CaRbBrI₂ (space group #11), (010) facet, 9.2 Å thick layer
functional: HSE06
calculated Eg: 4.58 eV

Ni₂PtFe₃ (space group #123), (110) facet, 3.6 Å thick layer
functional: HSEsol
remark: doubtful
spin polarisation in the vicinity of the Fermi level: -19.23 %

CrW₃CN₃ (space group #156), neutral N self-interstitial (Nᵢ), supercell size: 32 atoms, reference: pure elements
functional: PET-OMat-S (machine-learned potential)
E_f: 2.87 eV

InBiSe2 (space group R-3m), (10-10) surface, 3.7 Å film
functional: PBEsol
WF: 4.73 eV

GdMg₆Ca (space group #187)
functional: PBEsol+D3(BJ)+U
V/N: 24.1 Å3/atom

Sn₂AuPd₉ (space group #123), neutral Sn-on-Pd antisite defect (Sn(Pd)) (site 1 of 4), calculated in a cell of 24 atoms
functional: r2SCAN+D3(BJ)-ATM
DOS near EF (about ±0.4 eV): 0.480 states/eV per atom

Pt5Ni (space group P-62m)
functional: PBEsol+DMFT
maximum PM-phase persistent d-shell moment: 0.475 μB
largest unscreened (instantaneous) d-shell local moment: 1.062 μB
quasiparticle mass enhancement: 1.282

Ti9In3O2 (space group P-3m1), neutral O vacancy, 28-atom cell, from the pure elements
functional: HSE06
remark: doubtful: it includes the strain energy of another functional's geometry
E_f: 5.27 eV

SnPd₆Sb₂ (space group #189), (10-10) facet, 19.3 Å thick layer
functional: r2SCAN+SOC
surface energy per unit area: 1.02 J/m2

delafossite CoPdO2 (space group R-3m), substitutional sodium impurity at the cobalt site, substituted fraction x = 1/7
functional: r2SCAN
DOS near EF (about ±0.4 eV): 0.366 states/eV per atom
spin polarisation in the vicinity of the Fermi level: -22.88 %
net spin magnetic moment per cell: 1.314 μB
maximum local spin moment: 0.107 μB

Bi₂FeO₆ (space group #136)
functional: r2SCAN
DOS near EF (about ±0.4 eV): 0.196 states/eV per atom
spin polarisation in the vicinity of the Fermi level: -56.84 %
maximum local spin moment: 3.911 μB

Sb₂NiCS₂ (space group #8)
functional: r2SCAN
DOS near EF (about ±0.4 eV): 0.501 states/eV per atom

VReMoO8 (space group P3m1)
functional: rev-vdW-DF2
magnetization M: 0.18 μ_B/atom

Ni₄PtMo (space group #216), Cu on the Ni site (Cu(Ni)), 1 in every 16 substituted
functional: SG4
DOS near EF (about ±0.4 eV): 0.999 states/eV per atom

BiYK₂S₄ (space group #10), neutral Y-on-Bi antisite defect (Y(Bi)), supercell size: 32 atoms, reference: pure elements
functional: LDA
remark: doubtful: it includes the strain energy of another functional's geometry
E_f: -4.66 eV

Ba₂SiSe₅ (space group #8), neutral missing Se atom (v(Se)) (site 3 of 4), supercell size: 32 atoms, reference: pure elements
functional: HSE06
remark: doubtful: it includes the strain energy of another functional's geometry
E_f: 0.16 eV